When the H + Hg system (two neutral atoms in free space) (lowest electronic state found, relative to the separate atoms) is calculated with scalar-relativistic PBE0 (remark: not checked against measurements), the V(r = 0.07 Å) is 8613.6 eV, the V(r = 0.1 Å) is 4899.8 eV, the V(r = 0.125 Å) is 3344.0 eV, the V(r = 0.15 Å) is 2383.9 eV, the V(r = 0.2 Å) is 1324.4 eV and the V(r = 0.25 Å) is 813.7 eV.